Computed values

crystal; symmetry; functional; magnetic moment [μ_B/atom]
tetragonal Nb2MoO6; No. 136; r2SCAN+rVV10; 0.00